Calculated properties

When a substitutional Pt impurity at the Ru site (Pt$_{Ru}$) (site 2 of 4) in orthorhombic Ta$_{2}$NbRu$_{9}$ [Cmmm] (5.56% Pt doping) is calculated with PW91, the density of states within about 0.4 eV of the Fermi level is 1.054 states/eV per atom. When a neutral W vacancy in NbW2CN2 [P-6m2] (24-atom cell) is calculated with PBE, the density of states within about 0.4 eV of the Fermi level is 0.236 states/eV per atom. When h-ZrRuP [P-62m] is calculated with LDA, the density of states within about 0.4 eV of the Fermi level is 0.531 states/eV per atom. We ran LDA on neutral antisite Ge on the Te sublattice (Ge$_{Te}$) (next to 3 Sb) in trigonal Ge$_{2}$SbGaTe$_{5}$ [P3m1] (36 atoms/cell) and found that its density of states within about 0.4 eV of the Fermi level is 0.364 states/eV per atom. We ran PBE on neutral antisite Cu on the S sublattice (Cu$_{S}$) in famatinite Cu$_{3}$SbS$_{4}$ [I$\bar{4}$2m] (32 atoms/cell) and found that its density of states within about 0.4 eV of the Fermi level is 0.358 states/eV per atom. When trigonal TaSnSe$_{4}$ [P$\bar{3}$m1] is calculated with PBE+D3(BJ), the density of states within about 0.4 eV of the Fermi level is 0.313 states/eV per atom. When rhombohedral LaGdH$_{6}$ [R$\bar{3}$m] is calculated with PBE, the density of states within about 0.4 eV of the Fermi level is 0.127 states/eV per atom, the spin polarisation near the Fermi level is -81.43 % and the largest spin moment on one atom is 6.722 μB. We ran revPBE on a substitutional Ga impurity at the Si site (Ga$_{Si}$) (site 1 of 2) in hexagonal Mn$_{3}$Fe$_{3}$Si$_{2}$ [P$\bar{6}$m2] (25% Ga doping) and found that its density of states within about 0.4 eV of the Fermi level is 0.970 states/eV per atom, its spin polarisation near the Fermi level is 6.49 %, its net spin moment of the cell is 18.87 μB and its largest spin moment on one atom is 1.701 μB. We ran PBE on orthorhombic TaMo [Cmmm] and found that its density of states within about 0.4 eV of the Fermi level is 0.695 states/eV per atom. When orthorhombic Ru$_{5}$Si$_{3}$ [Pbam] is calculated with revTPSS, the density of states within about 0.4 eV of the Fermi level is 0.710 states/eV per atom. When Br substituting for Te in PtSeTe [P3m1] (1 in 9) is calculated with PBEsol, the density of states within about 0.4 eV of the Fermi level is 0.368 states/eV per atom. When a neutral Sn vacancy (V$_{Sn}$) (next to 4 Ge) in trigonal ordered Sn$_{0.5}$Ge$_{0.5}$ [P3m1] (32 atoms/cell) is calculated with PBE, the density of states within about 0.4 eV of the Fermi level is 0.285 states/eV per atom.